* N occupying one O lattice site in an orthorhombic-phase Hf0.5Zr0.5O2 stack with W(001) contacts on both sides, d = 1.9 Å from the electrode's outermost plane, interface 1, 2 Hf + 1 W coordination, 7.5×10¹³ cm^-2: r2SCAN meta-GGA (remark: one site in one model; only its sign was checked against measurements) shift of the electron barrier (positive if the effective work function rises) 0.07 eV
* nickel monosilicide (NiSi) in Pnma, free-standing 0.67 nm thick (010) film, slab of 4 atomic layers, ordered N adlayer (3.5 atoms/nm²) on the top surface, 300 K, transport along [001]: PBEsol on rescaled r2SCAN geometries (remark: not checked against measurements) ballistic conductance per width (Fermi level shifted by -0.2 eV) 3.16 G₀/nm, ballistic conductance per width (Fermi level shifted by -0.1 eV) 2.67 G₀/nm, ballistic conductance per width (Fermi level shifted by +0.1 eV) 3.05 G₀/nm, ballistic conductance per width (Fermi level shifted by +0.2 eV) 3.04 G₀/nm
* N(Ga)2(Al) dangling-bond defect near the interfaces of Si3N4 with the polar faces of Al0.25Ga0.75N, depth 1.0 Å in Al0.25Ga0.75N from interface 2, Si3N4/Al0.25Ga0.75N(000-1), N face, EF = E_VBM of Al0.25Ga0.75N, chemical potential set by molecular H2: HSE06 hybrid DFT (remark: one site in one model; the defect moves or rebonds away from this site; not checked against measurements) formation energy from the H-passivated site (charge +1) -0.15 eV, formation energy from the H-passivated site (charge -1) 3.04 eV
* otherwise H-covered Si(001)-2×1 with rebonded SB steps, reaction Si2H6(g) → SiH3* + SiH3* (dissociative adsorption; SiH3 goes to the Si atom and SiH3 to the Ge atom) at two neighbouring rebonded atoms at a step's foot (bare Si and bare Ge), 4.73 nm² cell: r2SCAN+rVV10 (remark: not checked against measurements) adsorption energy before reaction (negative if bound) -0.53 eV, reaction energy (from the separated reactants to the product) -2.52 eV
* CH3NCH/Mo(111): rev-vdW-DF2 net Bader charge on the adsorbate -1.10 e, work function change on adsorption (one adsorbate per 1.2 nm²) -0.40 eV, highest harmonic wavenumber of the adsorbate 3030 cm-1
* RhGe4 in P3121, at the r2SCAN equilibrium geometry: LAK + Boltzmann transport with a constant mean free path (remark: the same calculation in r2SCAN missed its lab check; so anisotropic that a polycrystal's value can lie far from the mean) apparent carrier density from the size of the mean Hall coefficient at 295 K 0.495 ×10²² cm⁻³, Hall mobility at 295 K per nm of mean free path 3.49 cm²/(V s)
* dissociative ionization of gaseous Ga(OH2) by electron impact yielding Ga⁺ + H2O + 2 e⁻: B2GP-PLYP-D3(BJ)//ωB97X-D3(BJ) (remark: not checked against measurements) thermochemical threshold energy at 0 K 6.14 eV
* slab model of the tetragonal HfO2 (110) surface (P42/nmc, free-standing, 4 cation layers), indices for (a, b, c) = (3.6, 3.6, 5.2) Å, 2 H2O(ads) per 26 Å² on each side: HSE06 on r2SCAN+rVV10 geometries (remark: the same calculation in r2SCAN+rVV10 missed its lab check; the bare film was held to its symmetry) energy change from the bare film (per H2O taken up, negative if favorable) -1.815 eV